First-principles data

| Formula | Space group | System | Functional | Remark | Result |
|---|---|---|---|---|---|
| cubic OsAl | #221 | rhenium replacing osmium | optB86b-vdW on r2SCAN geometries | not checked against measurements | Re impurity formation energy, referenced to bulk Re and bulk Os 0.71 eV |
| CH3C(CH)NC(CH2)NC(CH2)CH3 on Al/Cu-terminated η2-CuAl(001) (axis setting b < c < a) | - | - | rev-vdW-DF2 | this method missed its lab check | reaction energy to form it from the gases CH4, NH3 and H2 7.11 eV |
| O vacancy near the interface of HfO2/SiO2 on Si(001) (model 2) | - | 1.0 Å into the amorphous SiO2 from interface 3, the second interface of SiO2 with HfO2, at a site bonded to 2 Si | HSE06 | one site in one model | net spin moment, q = +1 1 μB; shortest Si-Si distance across the vacancy in charge state +1 3.44 Å; highest Hirshfeld atomic spin density, on Si, q = +1 0.61 μB |
| 4H-SiC | #186 | pair made of gallium replacing silicon and a silicon vacancy, on the hexagonal site of Si and the hexagonal site of Si, net spin 1 μB at charge 0 and 2 μB at charge -1, in a metastable form at charge -1 | DD-r2SCAN + one-dimensional multiphonon theory with HSE06 coupling | the same atoms are lower as another defect; may be a broken-symmetry spin state; the spin is unsure; the pair isn't bound at some charges; other routes probably dominate; such values missed their lab check badly, and real capture can be far faster | direct NMP hole capture cross section, 300 K, charge state -1 2.8e-15 cm² |
| ordered Hf0.5Zr0.5O2 | #7 | pair made of an oxygen vacancy and a hydrogen interstitial defect, on the O site with 1 Hf + 2 Zr neighbours at a mean 2.11 Å, net spin 1 μB at charge -2 and 0 μB at charge -3 | r2SCAN | one charge would lose its carrier to a band; from an extrapolated curve; such values missed their lab check | Franck–Condon relaxation energy in charge state -3 after a vertical transition from charge state -2 0.65 eV; Huang–Rhys factor S for relaxation in charge state -3 from the geometry of charge state -2 22 |
| Zn at the coincidence interface of Mo(110) with O-terminated α-quartz SiO2(0001) | - | one solute atom per 1.19 nm², matched at 17:6 surface cells, rotated by 4.7°, SiO2 strained by -0.9% and -4.3% | PBEsol | not checked against measurements; an idealized interface, with no sites tried inside the SiO2; the partner has distorted | min E_seg vs. substitutional solute in bulk Mo (E_seg < 0: segregation favored) -1.11 eV |
| CH3CH2CH2N(CH3)CH3 surface species on NiSi(010) with Ni and Si in the outermost layer (axis lengths b < a < c) | - | - | RPBE//rev-vdW-DF2 | the same calculation in rev-vdW-DF2 missed its lab check | adsorption energy (negative values indicate binding) 0.06 eV; reaction energy to form it from the gases CH4, NH3 and H2 4.82 eV |
| hydroxylated β-Ga2O3(010) with 5.8 terminal and 5.8 bridging OH/nm² | - | reaction O-H* + Sn(iPr)(NMe2)3 → O-Sn(iPr)(NMe2)2* + HNMe2 (first ligand exchange), 1.37 nm² cell | r2SCAN+rVV10 | this method missed its lab check on barriers; a lower path may exist | energy barrier measured from the adsorbed state 0.16 eV; apparent barrier referenced to separated reactants -1.30 eV; activation energy of the reverse reaction starting from the adsorbed products 0.54 eV; overall kinetic barrier for reaction and desorption (largest cumulative climb between any state and a later one) 0.47 eV |
| AlN | - | pair made of boron replacing aluminum and lithium replacing aluminum, charge -1, spin 1/2, about C1 symmetry, nucleus: N with 1 B at 1.60 Å and 2 Al at 1.95 to 1.96 Å, with the most spin | PBEsol on HSE06 geometries | - | isotropic ¹⁴N hfcc 18.1 MHz; axial part b of the ¹⁴N hyperfine interaction (A∥ = a_iso + 2b) 29.9 MHz; ¹⁴N NQCC 3.73 MHz; atomic spin population (Voronoi partitioning) 0.635 electrons |
| bare GaN(10-10) | - | surface Ga atom (bonded to 3 N, and to C of the adsorbate; 0.1 Å above the adsorbate-free surface's top heavy atom; one of 2 alike) beside reacted AlEt3 (split into C2H5Al (on Ga and N) and 2 × C2H5 (on Ga)), coverage 1.01 per nm² | r2SCAN ΔSCF on r2SCAN+rVV10 geometries | its lab check passed, but had no case like this; its calibration, in a metal, may not carry over; other products may be lower | binding energy Eb of the gallium 2p3/2 level with respect to the vacuum level of the surface without adsorbates (calibrated to one measured line) 1121.54 eV |
| gaseous CoCl2(NCMe) | - | name: (acetonitrile)dichlorocobalt | PBE0-D3(BJ)//ωB97X-D3(BJ) | not checked against measurements; the ion may have a lower form | adiabatic EA with the anion optimized to a complex of weakly interacting fragments 1.97 eV |
| amorphous In-Zn oxide (In:Zn = 5:1) | - | O atom (bonded to 3 In and 1 Zn at 2.02 to 2.21 Å), defect-free, quenched sample 7 | r2SCAN with semicore states | such values missed their lab check; a learned potential made the glass | ¹⁷O C_Q 1.90 MHz |
| hydroxylated (101) face of α-cristobalite SiO2 with 4.9 OH nm⁻² present as single silanols | - | band of the Si-O stretch of OH bonded to Si (mixed with the bend of OH bonded to Si; motion of the slab's own bonds; 7 modes per cell) at the reacting site before the step O-SiMe3* + WF6 → O-WF5* + SiMe3F (earlier: SiMe3(NMe2) binds at O-H and loses NMe2 as HNMe2), 1.6 nm² cell | PBEsol | not checked against measurements; rough, from few k-points | IR intensity per cell summed over both in-plane directions 660 km/mol |
| monoclinic ZrO2 | - | selenium replacing oxygen, charge -1, spin 1/2, on the O site with 3 Zr at a mean 2.09 Å, about C1 symmetry, nucleus: Zr with 6 O at 2.14 to 2.27 Å and 1 Se at 2.49 Å, with the most spin | PBEsol on HSE06 geometries | hardly checked against measurements for such a metal; the orbital term is left out, and may be large; the isotropic part lacks core polarization | axial hyperfine parameter b of ⁹¹Zr (defined by A∥ = a + 2b) 8.19 MHz |
| h-BN | - | pair made of magnesium replacing boron and magnesium replacing boron, at the measured lattice, charge 0, atom: N with 1 B at 1.46 Å, 1 N at 1.57 Å and 2 Mg at 2.03 to 2.08 Å, 1.0 Å from the defect | PBEsol ΔSCF on r2SCAN geometries | such values missed their lab check | EB(N 1s) − EB(N 1s, perfect crystal) 0.05 eV |
| silicon (100) surface in the 2×1 reconstruction with one hydrogen atom at each end of every dimer | - | etch step (*Si)2(*SiH)SiH + Br(g) → (*Si)2(*SiH)Si• + HBr(g) (Br• taking H), 1.18 nm² cell | RPBE//r2SCAN+rVV10 | not checked against measurements; the product is barely a minimum; without the halogen atom's spin-orbit coupling | adsorbed product complex energy with respect to the isolated reactants -0.57 eV |
| H_i in a-Sn-Zn-O (Sn:Zn = 1:1) | - | 155-atom sample no. 2 | r2SCAN + transition-state theory | a learned potential made the glass; the activation energy is too high, to judge by measurements on In-Ga-Zn oxides | log10(D [cm²/s]) (q = +1, T = 100 °C) -16.9; log10(D [cm²/s]) (q = +1, T = 200 °C) -13.8; log10(D [cm²/s]) (q = +1, T = 300 °C) -11.9; log10(D [cm²/s]) (q = +1, T = 400 °C) -10.5 |
| gas-phase dissociative electron attachment e⁻ + Sn(OEt)4 → Sn(OEt)3⁻ + OEt | - | - | B2GP-PLYP-D3(BJ)//ωB97X-D3(BJ) | not checked against measurements; a structure keeps a stray imaginary mode | reaction threshold energy from thermochemistry at 0 K 0.08 eV |
| (0001) surface of β-Si3N4 bearing 6.0 NH2 and 6.0 NH per square nanometer | - | band of the Si-N stretch of NH2 bonded to Si (2 modes per cell) at the reacting site before the step N-H* + SiH3(NiPr2) → N-SiH3* + HNiPr2, 1.5 nm² cell | rev-vdW-DF2 | not checked against measurements | IR band intensity per simulation cell (electric field along the surface normal) 36 km/mol |
| gallium zinc oxide (amorphous, 2 Ga per 1 Zn) | - | O atom (bonded to 3 Ga; 3.62 Å from the defect) at an O vacancy with one H 3.0 Å away (charge -1; as H on metal; the missing O was bonded to 2 Ga and 2 Zn; the metals nearest to the vacant site are Ga at 1.1 Å, Ga at 1.7 Å, Zn at 2.5 Å, Ga at 3.2 Å and Zn at 3.4 Å) | r2SCAN | such values missed their lab check; a learned potential made the glass; metals trap two of the electrons; includes a lasting rearrangement of the glass | ¹⁷O C_Q 6.19 MHz; electric field gradient asymmetry parameter 0.09 |
| Ge(110), with one H on each top Ge atom | - | etch step (*Ge)(*GeH)GeCl2 → the surface without it + GeCl2(g) (GeCl2 leaving; once the site has reacted with 1 HCl), 1.36 nm² cell | r2SCAN+rVV10 | its k-points omit Γ, so the gap may be too wide | bottom of the slab's unoccupied states relative to vacuum at the end of the step, with any evolved gas removed -3.61 eV |
| a free-standing (111) film of 4 cation layers cut from polar orthorhombic (Pca21) HfO2 | - | polar axis c, with 4 H2O taken up on each face and 1 × (H⁺ taken off on the positive face and H⁺ added on the negative face) per 45 Å² cell | one-shot HSE06 on r2SCAN+rVV10 orbitals and geometries | not checked against measurements | total energy referenced to the bulk monoclinic (P21/c) crystal and isolated H2O molecules at T = 0 K 6.9 meV per cation |
| initially bare α-MoO3(010) slab carrying 5.4 adsorbed HF per nm² | - | 1.29 nm² cell | RPBE//r2SCAN+rVV10 | a rebuilt layer, which a real surface needn't reach; the slab may be too thin | surface-modification-induced change in vacuum level relative to the electrostatic potential at the slab center -0.88 eV |
| a Si dangling bond (backed by three C) near the interface of SiO2 on the polar faces of 4H-SiC | - | 0.8 Å into the 4H-SiC from interface 1, the Si face, (0001), of 4H-SiC against SiO2, total charge 0, reaction: Si-F + H2O → Si-OH + HF | r2SCAN + harmonic transition-state theory | one path at one site in one model; only H's modes are counted, with one too many at the saddle; no tunnelling; not checked against measurements | forward-rate isotope ratio, H over D, at T = 125 °C 2.0; forward-rate isotope ratio, H over D, at T = 400 °C 1.5; factor by which the reverse reaction is faster with hydrogen than with deuterium at 125 °C 1.5; factor by which the reverse reaction is faster with hydrogen than with deuterium at 400 °C 1.3 |
| amorphous In-Ga-Zn oxide (In:Ga:Zn = 2:1:3) | - | O atom (bonded to 4 Zn; 2.51 Å from the defect) at an O vacancy holding one H (charge -1; as H on metal; the missing O was bonded to 2 In and 2 Zn; nearest metals In at 1.4 Å, In at 2.3 Å, Zn at 2.4 Å, Zn at 3.1 Å and Zn at 3.1 Å) | HSE06 on r2SCAN geometries | such values missed their lab check; a learned potential made the glass; it may ionize in a larger cell; metals trap two of the electrons, and in HSE06 such forms are almost never as stable as charge +1; the sign means little, as η is near 1 | ¹⁷O C_Q 1.34 MHz |
| cubic W | #229 | V randomly substituted for W, 25.0 per 100 lattice sites, atoms at rest, averaged over directions | PBEsol + Kubo-Greenwood | the extrapolation to zero broadening is over 20% unsure; spin-orbit coupling, which is left out, would probably raise it | ρ0 3.7 uOhm cm; residual resistivity per unit defect concentration 0.15 μΩ cm per % of sites |
| indium gallium oxide (amorphous, 1 In per 5 Ga) | - | H atom (neighbours Ga at 1.52 Å (which has 3 O); nearest O at 2.16 and 2.41 Å) at interstitial H (charge -1; as H on metal; nearest metals Ga at 1.5 Å, Ga at 2.2 Å, Ga at 2.6 Å, Ga at 3.2 Å and Ga at 3.3 Å) | r2SCAN | such values missed their lab check, which had only other elements; a learned potential made the glass; usually not the lowest form at this charge | ²H NMR quadrupolar coupling parameter C_Q 0.080 MHz; electric field gradient asymmetry parameter 0.26 |
| zinc-blende GaAs | F-43m | Ga on As's site next to S on As's site, charge +1, spin 1, about Cs symmetry, nucleus: Ga with 1 Ga at 2.39 Å, 2 As at 2.47 Å and 1 S at 2.50 Å, 2.39 Å from the atom with the most spin | r2SCAN on HSE06 geometries | the ground state is unsure; the isotropic part lacks core polarization; in a test radical the isotropic part was over 25% off the all-electron value | ⁶⁹Ga isotropic hyperfine coupling -56.1 MHz; axial hyperfine coupling constant b of ⁶⁹Ga (with A∥ = a + 2b) 2.05 MHz |
| oxygen vacancy (V_O) close to the interface between amorphous La2O3 and amorphous SiO2 | - | 5.8 Å into the amorphous La2O3 from interface 2, at a site bonded to 3 La | HSE06 | one site in one model; a lower structure may be missing; this method missed its lab check | effective correlation energy U_eff at charge state +1 0.34 eV |
| zinc-blende InP | F-43m | Re on In's site, in its lowest form at each charge | HSE06 | - | change in charged-state formation energy at EF = VBM, q = +2, hydrostatic ΔV/V = -1.5% -44 meV; change in charged-state formation energy at EF = VBM, q = +2, hydrostatic ΔV/V = +1.5% 41 meV; change in defect formation energy at -2% biaxial strain in the (001) plane for charge state +2, with the Fermi level at the VBM 82 meV; change in defect formation energy at +2% biaxial strain in the (001) plane for charge state +2, with the Fermi level at the VBM 295 meV; change in defect formation energy at -1% strain under uniaxial stress along [110], charge state +2, Fermi level at the VBM 88 meV; change in defect formation energy at +1% strain under uniaxial stress along [110], charge state +2, Fermi level at the VBM 76 meV |
| Si vacancy near the interface between SiO2 and relaxed Si0.25Ge0.75(001) | - | 2.4 Å into the Si0.25Ge0.75 from interface 1, at a site bonded to 2 Ge + 2 Si | HSE06 | one site in one model; this method missed its lab check | Fermi contact coupling of 73Ge at the atom carrying the most spin, charge state -1 -127.5 MHz |
| surface reaction N2H4(ads) → 2 NH2(ads) on Mo(321) with CH2CHCH2 preadsorbed at a coverage of 2.7 nm⁻² | - | 1.11 nm² cell | harmonic transition-state theory on r2SCAN+rVV10//rev-vdW-DF2 | the same calculation in rev-vdW-DF2 missed its lab check on clean surfaces' barriers; the layer rearranges into a higher form than its reference, and a lower one may exist | log₁₀ of the forward rate constant kf (s⁻¹) at 200 °C 12.4; log₁₀ of the forward rate constant kf (s⁻¹) at 300 °C 12.6; log₁₀ of the forward rate constant kf (s⁻¹) at 400 °C 12.8 |